CdAuSb (F-43m), uniaxially strained by -1.2% along [001] | PET-OMat-S (machine-learned potential) | volume: 25.1 Å³ per atom
spinel nickel germanate, biaxially strained by +1.6% in the (001) plane | GGA-PBE (remark: doubtful) | mean electron effective mass: 0.77 electron masses
Ta2LiKO6 (R3), biaxially strained by +1.2% in the (0001) plane | GGA-PBE | hole mass (harmonic mean over directions): 1.645 m_e | energy relative to the unstrained cell: 3.311 meV/atom | mean in-plane stress, positive in tension: 3.635 GPa
Ta2SnMgO8 (Amm2), +1% equibiaxial strain in (010), other strain components zero | r²SCAN | mean electron effective mass: 1.12 electron masses